Computed values

crystal  symmetry  functional  result
LaRuO₄F  C2/m, No. 12  r2SCAN meta-GGA  mean net atomic charge of La from Bader analysis 2.32 e; mean net atomic charge of Ru from Bader analysis 2.16 e; mean net atomic charge of O from Bader analysis -0.93 e; mean net atomic charge of F from Bader analysis -0.78 e
La<sub>2</sub>RhAu<sub>3</sub>Sn<sub>4</sub>  P-4m2, no. 115  r2SCAN meta-GGA  mean net atomic charge of La from Bader analysis 1.62 e; mean net atomic charge of Rh from Bader analysis -0.88 e; mean net atomic charge of Au from Bader analysis -1.14 e; mean net atomic charge of Sn from Bader analysis 0.27 e
Fe<sub>5</sub>Sn  Cmmm, no. 65  r2SCAN meta-GGA  mean net atomic charge of Fe from Bader analysis 0.02 e; mean net atomic charge of Sn from Bader analysis -0.09 e
PrCo₄B  P6/mmm, No. 191  r2SCAN meta-GGA  mean net atomic charge of Pr from Bader analysis 1.43 e; mean net atomic charge of Co from Bader analysis -0.22 e; mean net atomic charge of B from Bader analysis -0.54 e
BaMg<sub>4</sub>In<sub>8</sub>  I4/mmm, no. 139  r2SCAN meta-GGA  mean net atomic charge of Ba from Bader analysis 1.18 e; mean net atomic charge of Mg from Bader analysis 1.41 e; mean net atomic charge of In from Bader analysis -0.85 e
NbFeAl  Imma, no. 74  r2SCAN meta-GGA  mean net atomic charge of Nb from Bader analysis 0.61 e; mean net atomic charge of Fe from Bader analysis -1.58 e; mean net atomic charge of Al from Bader analysis 0.97 e
Cu3Ag  P-1  r2SCAN meta-GGA  mean net atomic charge of Cu from Bader analysis 0.04 e; mean net atomic charge of Ag from Bader analysis -0.13 e
BaGeSe<sub>3</sub>  Cmce, no. 64  r2SCAN+rVV10  mean net atomic charge of Ba from Bader analysis 1.48 e; mean net atomic charge of Ge from Bader analysis 1.02 e; mean net atomic charge of Se from Bader analysis -0.83 e